DFT results

| crystal | case | theory | remark | Hf 4f XPS chemical shift relative to the defect-free host [eV] |
|---|---|---|---|---|
| zircon-type HfSiO4 | Sb-for-Hf substitution (SbHf), charge +1, atom: Hf with 8 O at 2.10 to 2.31 Å, 3.6 Å from the defect | PBEsol ΔSCF on r²SCAN geometries | such values missed their lab check, which had only other elements; the frozen core may make Hf's shifts 10 to 20% too large | 0.26 |
| monoclinic HfO2 | Na-for-Hf substitution (NaHf), charge -3, atom: Hf with 7 O at 1.97 to 2.32 Å, 3.2 Å from the defect | HSE06 ΔSCF on r²SCAN geometries | such values missed their lab check, which had only other elements; the frozen core may make Hf's shifts 10 to 20% too large | -0.93 |